| compound | system | theory | remark | result |
|---|---|---|---|---|
| gaseous TaMe2 | - | ωB97M-V//PBE0-D3(BJ) | a ground state's spin is unsure | ground-state multiplicity 2 |
| gaseous MoH3⁺ | rearranged, cation of: molybdenum trihydride | ωB97M-V//ωB97X-D3(BJ) | - | ground-state spin multiplicity (2S + 1) 5 |
| gaseous SeBr | - | ωB97M-V//PBE0-D3(BJ) | - | ground-state multiplicity 2 |
| gaseous Fe(dmbd) | name: (2,3-dimethylbutadiene)iron | ωB97M-V//ωB97X-D3(BJ) | - | ground-state spin multiplicity (2S + 1) 5 |
| gaseous Ga(SiH3)2⁺ | cation of: bis(silyl)gallium | ωB97M-V//ωB97X-D3(BJ) | - | ground-state spin multiplicity (2S + 1) 1 |
| gaseous Si(nPr)Cl | name: chloro(propyl)silicon | ωB97M-V//ωB97X-D3(BJ) | - | ground-state spin multiplicity (2S + 1) 1 |
| gaseous NiF(OH)⁺ | cation of: fluoro(hydroxo)nickel | ωB97M-V//ωB97X-D3(BJ) | - | ground-state spin multiplicity (2S + 1) 4 |
| gaseous Si(nPr) | name: propylsilicon | ωB97M-V//ωB97X-D3(BJ) | - | ground-state spin multiplicity (2S + 1) 2 |
| gaseous Ir(CO)4⁺ | cation of: tetracarbonyliridium | ωB97M-V//ωB97X-D3(BJ) | - | ground-state spin multiplicity (2S + 1) 1 |
| gaseous TaCl2(OH)⁻ | anion of: dichloro(hydroxo)tantalum | ωB97M-V//ωB97X-D3(BJ) | - | ground-state spin multiplicity (2S + 1) 2 |
| gaseous [V(OH)4]2 | - | ωB97M-V//PBE0-D3(BJ) | a ground state's spin is unsure | ground-state multiplicity 3 |
| gaseous IrF6 | - | ωB97M-V//PBE0-D3(BJ) | - | ground-state multiplicity 4 |
| gaseous Mo(acac)2⁺ | cation of: bis(acetylacetonato)molybdenum | ωB97M-V//ωB97X-D3(BJ) | - | ground-state spin multiplicity (2S + 1) 4 |
| gaseous ZrCp(OH) | name: (cyclopentadienyl)(hydroxo)zirconium | ωB97M-V//ωB97X-D3(BJ) | - | ground-state spin multiplicity (2S + 1) 3 |
| gaseous CuCp(OH)⁻ | rearranged, anion of: (cyclopentadienyl)(hydroxo)copper | ωB97M-V//ωB97X-D3(BJ) | - | ground-state spin multiplicity (2S + 1) 1 |
| gaseous WClBr2⁻ | anion of: dibromochlorotungsten | ωB97M-V//ωB97X-D3(BJ) | - | ground-state spin multiplicity (2S + 1) 5 |